Simulation summary

At the r²SCAN+rVV10 level, tetragonal RbMgP (P4/nmm) shows a specific heat capacity at constant volume c_V (T = 298 K) of 0.492 J g⁻¹ K⁻¹. At the DFT-r2SCAN level, CuPt-ordered GaAlAs₂ (R3m) shows a specific heat capacity at constant volume c_V (T = 298 K) of 0.366 J g⁻¹ K⁻¹. According to r²SCAN+U, trigonal MgMnTeO₆ (P312) has a specific heat capacity at constant volume c_V (T = 298 K) of 0.519 J g⁻¹ K⁻¹. According to DFT-r2SCAN, orthorhombic KSrVO₄ (P2₁2₁2₁) has a specific heat capacity at constant volume c_V (T = 298 K) of 0.569 J g⁻¹ K⁻¹.